DFT results

niobium diffusing through bulk ruthenium was studied in RPBE (remark: the same calculation in r2SCAN missed its lab check), where its Nb–V pair migration energy (Ru sites) equals 2.18 eV.